compound; space group; case; method; remark; result
TiN(001)/a-Al2O3/TiN(001) stack with 5.2 extra O atoms per nm²; -; "added O atom (bonded to 1 Al at 1.87 Å and 2 Ti at 1.88 to 2.10 Å; 2.1 Å into the amorphous Al2O3 from the electrode's outer plane) at interstitial O (2.1 Å into the amorphous Al2O3 from the electrode's outer plane) in a stack"; r2SCAN ΔSCF; "atoms' shifts narrowly missed their lab check; one small model of the interface; the stack has a lower, rebuilt form; includes a wider rearrangement of the stack; atoms move off their sites; the shift's zero is unsure by a few tenths of an eV"; O 1s XPS chemical shift from the mean binding energy 3–5.5 Å from the metal electrode in defect-free amorphous Al2O3 0.08 eV
InAl7N8; Cm, monoclinic; substitutional silver impurity at the indium site, ordered alloy phase, chemical potential of silver set to -0.19 eV and of indium to 0 eV, measured from their elemental values; r2SCAN with HSE06 band edges; not checked against measurements; "defect formation energy at the valence band maximum (q = +2) 3.83 eV; defect formation energy at the valence band maximum (q = +1) 3.52 eV; defect formation energy at the valence band maximum (q = 0) 4.83 eV; defect formation energy at the valence band maximum (q = -2) 9.49 eV"
monoclinic zirconia; P21/c, monoclinic; oxygen interstitial, charge -1, spin 1/2, about C1 symmetry, nucleus: Zr with 8 O at 2.07 to 2.36 Å, 2.21 Å from the atom with the most spin; r2SCAN on HSE06 geometries; "this charge is never the stable one; the isotropic part lacks core polarization; in a test radical the isotropic part was over 25% off the all-electron value"; ⁹¹Zr anisotropic hyperfine coupling constant b (A∥ = a + 2b) 0.46 MHz
amorphous Al2O3 surface with an OH density of 7.2 nm⁻²; -; "reaction [C2H5S2]* + MoO2Cl2 → Cl* + [C2H5S2]MoO2Cl at a full inhibitor layer of 1,2-ethanedithiol (bound by ethanedithiol + OH* → C2H5S2* + H2O; 2.7 per nm²), less one molecule per cell,, 1.11 nm² supercell"; HSE06-D3(BJ)//r2SCAN+rVV10; "not checked against measurements; one patch of a glass that a learned potential made; the slab has a lower form"; "ETS − E(separated reactants) -0.94 eV; activation energy from the adsorbed state 0.68 eV; reaction energy from the separated reactants to the adsorbed products -1.58 eV; E(separated products) − E(separated reactants) -0.25 eV"
free-standing (001) slab of antipolar orthorhombic (Pbca) Hf0.5Zr0.5O2 with 6 cation layers; -; clean film at a biaxial strain of +1.5%, Hf planes alternating with Zr planes, indexed to a 10.0 × 5.2 × 5.1 Å bulk cell; r2SCAN+rVV10; this method missed its lab check; "surface relaxation of the metal-layer spacing d_1,2 compared with the bulk crystal (first layer outermost, mean of both surfaces) 0.2 %; surface relaxation of the metal-layer spacing d_2,3 compared with the bulk crystal (first layer outermost, mean of both surfaces) 1.7 %; surface relaxation of the metal-layer spacing d_3,4 compared with the bulk crystal (first layer outermost, mean of both surfaces) 0.7 %"
the gas-phase dissociative ionization e⁻ + ZrF4(PH3) → ZrF4⁺ + PH3 + 2 e⁻; -; -; r2SCAN-D4//ωB97X-D3(BJ); not checked against measurements; thermodynamic threshold energy at 0 K 13.83 eV
pristine Cu(111); -; "reaction Ta(NMe2)5 → C10H29N5Ta* + H* (by C-H scission; Ta(NMe2)5 = pentakis(dimethylamido)tantalum) at a full inhibitor layer of butanethiol (bound by BuSH → C4H9S* + ½ H2; 6.1 per nm²), less one molecule per cell,, 1.48 nm² supercell, gas pressure 10 Pa"; transition-state theory on rev-vdW-DF2//r2SCAN+rVV10; "not checked against measurements; a surface atom is drawn up, over an unknown barrier; from a constrained structure, not a true saddle; the final products' energy is unknown; with estimated vibrations"; "log10 of the site-normalised net rate (s⁻¹) at 150 °C, parallel reactions not considered -35.5; log10 of the site-normalised net rate (s⁻¹) at 250 °C, parallel reactions not considered -29.1; log10 of the site-normalised net rate (s⁻¹) at 350 °C, parallel reactions not considered -24.7"
PtF4(ads) on PtSi(011) (b < a < c setting) with outermost Si layer; -; -; rev-vdW-DF2; this method missed its lab check on binding energies; "harmonic Gibbs free energy of adsorption at 10 Pa and 200 °C -4.22 eV; harmonic Gibbs free energy of adsorption at 10 Pa and 300 °C -3.96 eV; harmonic Gibbs free energy of adsorption at 10 Pa and 400 °C -3.70 eV"
a-InGaZnO4 at a low density of 5.53 g/cm³; -; "O atom (bonded to 1 In and 2 Ga; 2.98 Å from the defect) at interstitial H (charge -1; as H on metal; nearest metals In at 1.7 Å, Zn at 2.7 Å, In at 2.7 Å, Zn at 3.9 Å and Ga at 3.9 Å)"; r²SCAN; "such values missed their lab check; a learned potential made the glass; usually not the lowest form at this charge; includes a lasting rearrangement of the glass"; "C_Q(¹⁷O) 6.53 MHz; asymmetry ηQ of the quadrupole coupling tensor 0.39"
the gas-phase reaction TaCpCl4 → TaCpCl3 + Cl; -; -; r2SCAN-D4//PBE0-D3(BJ); -; bond dissociation enthalpy at 298 K 330.2 kJ mol⁻¹
OH-terminated amorphous HfO2 (6.7 OH nm⁻²); -; "C atom (bonded to H and 2 C; one of 4 alike) of intact adsorbed benzotriazole, areal coverage of 0.84 per square nanometer"; PBEsol ΔSCF on r2SCAN+rVV10 geometries; "its lab check passed, but had no case like this; one small patch, and a learned potential made the glass"; C 1s core ionization energy (relative to the vacuum level of the surface with no adsorbate, calibrated using one experimental peak) 289.82 eV
gaseous NbEtF4; -; name: ethyltetrafluoroniobium; ωB97X-D3(BJ); -; "Nb–C interatomic distance (central atom to ligand) 2.118 Å; smallest niobium–fluorine internuclear separation (central atom to ligand) 1.846 Å; maximum centre-to-ligand Nb–F distance 1.877 Å; smallest angle between Nb–C and Nb–F bonds at the same Nb atom 85 degrees; largest ∠C–Nb–F 117 degrees; smallest angle subtended at niobium by two bonded fluorine atoms 91 degrees"
gaseous FeCpH(CO)2⁺; -; doublet, cation of: dicarbonyl(cyclopentadienyl)hydridoiron; ωB97X-D3(BJ); -; zero-point energy correction 3.027 eV
HfCl4 adsorbed on bare ZrN(100); -; coverage 0.73 per nm², intact; r2SCAN+rVV10; -; "Q_Bader(adsorbate), net -0.89 e; change in work function on adsorption (ΔΦ) 0.86 eV"
anatase TiO2 supercell of 12 formula units with 2 Zn and 4 Ta substituting for Ti; -; stress-free P-1 cell, most stable atomic arrangement found, axes from the ideal anatase lattice (a ≤ b), evaluated for a single domain at 0 K with strain clamped; LDA; the same calculation in r2SCAN+rVV10 missed its lab check; "average static dielectric constant 30.8; a-axis static dielectric constant 37.2; static dielectric constant along b 33.4; static k value in the c direction 21.9"
In-Ga-O in the amorphous phase (In:Ga at. ratio 1:1); -; "O atom (bonded to 1 In and 2 Ga; 3.31 Å from the defect) at an O vacancy (charge +2; the missing O was bonded to 1 In and 2 Ga; nearest metals Ga at 1.7 Å, Ga at 1.8 Å, In at 2.1 Å, Ga at 3.0 Å and Ga at 3.2 Å)"; r²SCAN; "such values missed their lab check; a learned potential made the glass"; "C_Q(¹⁷O) 5.58 MHz; asymmetry ηQ of the quadrupole coupling tensor 0.44"
polar orthorhombic (Pca21) HfO2 with Mg on 6.25% of the cation sites and Ta on 12.5% of the cation sites; -; stress-free, one quasi-random Hf26Ta4Mg2O64 cell, single domain, axis 1 the long one and 3 along the polarization as counted from fluorite; HSE06; not checked against measurements; "piezoelectric coefficient e33 -1.46 C m⁻²; piezoelectric coefficient e31 -2.56 C m⁻²; piezoelectric coefficient e32 -1.57 C m⁻²; piezoelectric coefficient e15 -0.40 C m⁻²; piezoelectric coefficient e24 0.49 C m⁻²"
cobalt disilicide; Fm-3m, cubic; (1 1 1) surface, outer planes as cut: Si/Si/Co/Si at depths of 0.0/1.5/2.3/3.1 Å; rev-vdW-DF2; not checked against measurements; "surface formation energy (at mid-range chemical potentials) 2.00 J/m2; surface formation energy (Si-poor limit) 2.11 J/m2; surface formation energy (Si-rich limit) 1.89 J/m2"
cubic rocksalt (B1) AlN with 25% indium substitution on the cation sublattice; -; fully relaxed, single Al36In12N48 SQS; HSE06 on r2SCAN+rVV10 geometries; the same calculation in r2SCAN+rVV10 missed its lab check; energy relative to the wurtzite-type (B4) structure 537.3 meV per formula unit
α-cristobalite SiO2(101) with 4.9 single silanols per nm²; -; etch step (*O)3Si(OH) + HCl(g) → (*O)3SiCl + H2O(g) (HCl replacing OH), 1.63 nm² cell; ωB97M-V//r2SCAN+rVV10; not checked against measurements; "binding energy of the reactant on the surface before reaction (negative if bound) -0.33 eV; energy of reaction between the separated reactants and the separated products 0.29 eV; reaction energy from the separated reactants to the separated products, at the best site found 0.19 eV; reaction energy before product desorption, relative to the separated reactants -0.08 eV; energy change on desorption of the gaseous product 0.37 eV"
cation-deficient wurtzite Al0.67Sc0.33N with 6.25% of cation sites vacant to compensate Si on 18.8% of cation sites; -; fully relaxed, single Al20Sc16Si9N48 SQS, single domain; r²SCAN; not checked against measurements; "piezoelectric coefficient e33 2.48 C m⁻²; piezoelectric coefficient e31 -0.63 C m⁻²; piezoelectric coefficient e15 -0.18 C m⁻²; effective e31 of a clamped film -2.10 C m⁻²"
OH on GaN(0001), top Ga atoms three-quarters NH2-terminated and one-quarter NH3-terminated; -; coverage 0.95 per nm², reacted: OH2 (with H from the surface, unbound); HSE06-D3//r2SCAN+rVV10; "not checked against measurements; the slab has an unscreened polarization field; other products may be lower"; energy change on reactive adsorption of the gas-phase molecule (negative if exothermic) -0.98 eV
isolated cobalt atom on a free-standing hexagonal BN monolayer with a single boron vacancy; -; relaxed adsorbed position, 71 atoms per periodic cell of the sheet; r2SCAN+rVV10; -; "energy of the highest occupied state referenced to the atom-side vacuum level -5.40 eV; ε_LUMO relative to E_vac on the atom's side -3.31 eV"
N grain-boundary diffusion in the (10-11)[1-210] symmetric tilt GB of HCP Ru; -; -; PBEsol; the same calculation in r2SCAN missed its lab check; solute segregation energy from the preferred site in bulk ruthenium (negative for binding) -0.71 eV
Mo3Si; Pm-3n; Si on Mo's site; r2SCAN + defect scattering theory; not checked against measurements; Δρ0/c in the dilute limit 14.2 μΩ cm per at.%
CH3CH(CH3)C(CH3)CH3(ads) → CH3C(CH3)C(CH3)CH3(ads) + H(ads) on Al-terminated RuAl(100); -; -; r2SCAN+rVV10//rev-vdW-DF2; not checked against measurements; ΔE_rxn (species adsorbed separately) 0.76 eV
second intermediate in the aqueous cleavage of the Si-O bond of SiF-O at a corner of the cage Si4O6, whose other corners bear H (a cluster model of SiO2) by HF2⁻; -; "3 further explicit waters, etchant at 1 mol/L, associative path; at this point: adduct"; B3LYP-D4/C-PCM; -; Si–O(leaving group) distance 1.866 Å
gas-phase ligand exchange Pt(CH3)3Cp + BH3 → PtH(CH3)2Cp + BH2CH3; -; -; transition-state theory with Eckart tunneling on ωB97M-V//ωB97X-D3(BJ); not checked against measurements; "high-pressure-limit log₁₀(reaction efficiency per collision) at 100 °C -14.7; high-pressure-limit log₁₀(reaction efficiency per collision) at 200 °C -12.7; high-pressure-limit log₁₀(reaction efficiency per collision) at 300 °C -11.4; high-pressure-limit log₁₀(reaction efficiency per collision) at 400 °C -10.5"
Al on N's site in free-standing monolayer h-BN; -; -; rev-vdW-DF2; a further charge may be stable; favoured charge state q for EF in the middle of the gap 0.00 e
gas-phase ligand exchange Cu(Me-amd) + Si2H6 → CuH + CH3NC(CH3)N(CH3)SiH2SiH3; -; Me-amd: N,N'-dimethylacetamidinate; ωB97X-D3(BJ); -; "entropy change from separated reactants to the transition state on the singlet potential energy surface at 298 K and 1 bar -203.1 J/(mol K); zero-point energy correction to the activation enthalpy from separated reactants (singlet pathway) 12.2 kJ mol⁻¹"
N2 adsorbed on a freestanding graphene sheet; -; molecular adsorption, coverage 0.77 nm⁻²; RPBE-D3//r2SCAN+rVV10; -; electronic adsorption energy ΔE_ads, exothermic negative -0.12 eV
WF6 + AlCl3 → WClF5 + AlCl2F TS (ligand exchange, gas phase); -; singlet pathway, elementary step 2 of 2; ωB97X-D3(BJ); -; "absolute frequency of the imaginary mode 110 cm^-1; length of the additional F-Al bond between the two reactants 2.10 Å; order of the additional fluorine-aluminum bond between the two reacting species from Mayer analysis 0.31; Σq_Hirshfeld (atoms of reactant 1) 0.01 e"